First-principles data

- CaAl<sub>2</sub>ZrO<sub>6</sub> in R3: DFT (r2SCAN) hole mass (harmonic mean over directions) 1.778 m_e
- BaSrHfS4 in Cmmm: rev-vdW-DF2 (remark: doubtful) hole mass (harmonic mean over directions) 0.800 m_e
- post-perovskite magnesium metagermanate in Cmcm, (001) in-plane biaxial strain of +1%: LAK (remark: doubtful) hole mass (harmonic mean over directions) 1.603 m_e
- Ca2MgO2I2 in C2/m: PBEsol+D3(BJ) hole mass (harmonic mean over directions) 0.702 m_e
- zincblende Si<sub>0.5</sub>Ge<sub>0.5</sub>, +1% axial strain in the [001] direction: rSCAN hole mass (harmonic mean over directions) 0.160 m_e, energy relative to the unstrained cell 0.801 meV/atom, uniaxial stress, positive in tension 1.233 GPa
- Sc<sub>2</sub>S<sub>2</sub>Te in Immm, (001) in-plane biaxial strain of +1.5%: GLLB-SC hole mass (harmonic mean over directions) 0.344 m_e
- Ga<sub>4</sub>B<sub>3</sub>As<sub>7</sub> in R3: DFT (PBEsol) hole mass (harmonic mean over directions) 0.183 m_e
- H<sub>3</sub>CdSBr<sub>3</sub> in P1, in the H<sub>3</sub>CdSI<sub>3</sub> lattice: r2SCAN+D3(BJ) (remark: doubtful) hole mass (harmonic mean over directions) 1.993 m_e
- Sb<sub>2</sub>Si<sub>3</sub>S<sub>9</sub> in P6<sub>3</sub>/m, (0001) in-plane biaxial strain of -2%: r2SCAN+D3(BJ) hole mass (harmonic mean over directions) 3.236 m_e, energy relative to the unstrained cell 3.905 meV/atom, mean in-plane stress, positive in tension -1.211 GPa
- S<sub>2</sub>As<sub>2</sub>O<sub>9</sub> in P2<sub>1</sub>/c, at a pressure of 2 GPa: rVV10 hole mass (harmonic mean over directions) 2.111 m_e
- C<sub>7</sub>H<sub>6</sub>N<sub>4</sub>Te in P-1: DFT (LDA) (remark: doubtful) hole mass (harmonic mean over directions) 2.753 m_e
- MgCdZn4O6 in P3: DFT (r2SCAN) hole mass (harmonic mean over directions) 0.657 m_e
- Ca<sub>2</sub>ZnSO<sub>6</sub> in R-3: DFT (r2SCAN) hole mass (harmonic mean over directions) 1.897 m_e
- Cd<sub>6</sub>S<sub>5</sub>Se in R3m: DFT (r2SCAN) hole mass (harmonic mean over directions) 0.433 m_e
- Ba<sub>4</sub>Zr<sub>3</sub>TiO<sub>12</sub> in P4/mmm, at a pressure of 8 GPa: DFT (PBEsol) (remark: doubtful) hole mass (harmonic mean over directions) 1.334 m_e
- K<sub>5</sub>AgO<sub>2</sub>Se in P4/mmm: DFT (PBEsol) (remark: doubtful) hole mass (harmonic mean over directions) 2.033 m_e